r2SCAN meta-GGA gives CsCl-type LiAg (Pm-3m) a mass density of 6.180 g cm⁻³, an average distance from each atom to its closest neighbor of 2.716 Å, a unit-cell parameter a of 3.136 Å and an average distance from the Li site to its 8 nearest neighbors of 2.716 Å. Experimentally, it has a density of 5.99 g/cm³ (CsCl type) and a = 3.168 Å (CsCl type).

DFT (PBEsol) gives hexagonal Ni$_6$BSn$_2$ (#189) a mass density of 9.136 g cm⁻³, an average distance from each atom to its closest neighbor of 2.254 Å, a unit-cell parameter a of 6.444 Å, a c lattice constant of 3.034 Å and an average distance from the Sn site to its 9 nearest neighbors of 2.584 Å.

DFT (PBEsol) predicts that monoclinic Ga$_3$Al$_2$P$_2$Sb$_3$ (#8) has a mass density of 4.577 g cm⁻³, an average distance from each atom to its closest neighbor of 2.455 Å, a unit-cell parameter a of 21.47 Å, a unit cell dimension b of 4.140 Å, a c lattice constant of 5.857 Å and a conventional unit-cell parameter β of 105.8 deg.

DFT (PBEsol) predicts that NaCl-type tin monoselenide ((001) plane strained biaxially by +0.8%) has a mass density of 6.181 g cm⁻³, an average distance from each atom to its closest neighbor of 2.965 Å, a distance from tin to the closest atom in its first coordination shell of 2.965 Å, a longest center-to-vertex distance in the Sn coordination polyhedron of 2.993 Å and an out-of-plane strain ε$_⊥$ for the (001) orientation of -0.121 %. When unstrained SnSe (Pnma) is measured, the density is 6.179 g/cm³ (273 K).

DFT (PBEsol) gives cubic Fe4GdMg (F-43m, cubic) (remark: not the ground state) a mass density of 7.825 g cm⁻³, an average distance from each atom to its closest neighbor of 2.615 Å, a unit-cell parameter a of 7.005 Å and an average distance from the Fe site to its 6 nearest neighbors of 2.477 Å.

r2SCAN meta-GGA gives Zn3Te2S (Cmc21) a mass density of 5.295 g cm⁻³, an average distance from each atom to its closest neighbor of 2.447 Å, a unit-cell parameter a of 12.45 Å, a unit cell dimension b of 7.158 Å, a c lattice constant of 6.808 Å and an average distance from the Te site to its 4 nearest neighbors of 2.644 Å.

DFT (PBE) predicts that cubic CaY (#221) (uniaxial strain ∥ [110]: -2%) has a mass density of 3.015 g cm⁻³, an average distance from each atom to its closest neighbor of 3.576 Å, a distance from calcium to the closest atom in its first coordination shell of 3.576 Å, a longest center-to-vertex distance in the Ca coordination polyhedron of 3.600 Å and an average transverse strain of 0.774 %.

DFT (PBEsol) gives cubic Li$_3$Au (#225) a mass density of 6.038 g cm⁻³.

rev-vdW-DF2 predicts that monoclinic NbHfSe$_2$Te$_2$ (#10) has a mass density of 7.404 g cm⁻³, an average distance from each atom to its closest neighbor of 2.699 Å, a unit-cell parameter a of 6.361 Å, a unit cell dimension b of 3.673 Å, a c lattice constant of 6.576 Å and a conventional unit-cell parameter β of 92.31 deg.

r2SCAN meta-GGA gives ZrNbAg2 (Amm2) a mass density of 8.936 g cm⁻³, an average distance from each atom to its closest neighbor of 2.735 Å, a unit-cell parameter a of 4.702 Å, a unit cell dimension b of 2.735 Å, a c lattice constant of 11.56 Å and an average distance from the Ag site to its 11 nearest neighbors of 2.928 Å.

DFT (PBE) gives tetragonal yttrium niobate (#109) a mass density of 5.058 g cm⁻³, an average distance from each atom to its closest neighbor of 2.014 Å, a unit-cell parameter a of 6.981 Å, a c lattice constant of 6.623 Å and an average distance from the Y site to its 6 nearest neighbors of 2.252 Å. Experimentally, YNbO4 (β-fergusonite, C2/c) has a density of 5.57 g/cm³ (calculated from cell).

DFT (PBE) predicts that monoclinic Hf$_3$Zr$_3$Ge$_2$O$_{16}$ (#5) has a mass density of 7.520 g cm⁻³, an average distance from each atom to its closest neighbor of 1.961 Å, a unit-cell parameter a of 11.68 Å, a unit cell dimension b of 5.035 Å, a c lattice constant of 10.07 Å and a conventional unit-cell parameter β of 115.5 deg.